Computed values

With AM05, we obtain for C11b tungsten disilicide (-1.5% biaxial strain in the (100) plane) a D(E) averaged from about 0.2 eV below to about 0.2 eV above E_F of 0.086 states/eV per atom, a ΔE vs. the undeformed cell of 10.87 meV per atom and an avg. in-plane stress (+ = tension) of -8.877 GPa.

Calculations on Pd3Sn2Sb2 in Cm (on the lattice of Ni3Sn2Sb2) with AM05 yield a D(E) averaged from about 0.2 eV below to about 0.2 eV above E_F of 0.307 states/eV per atom.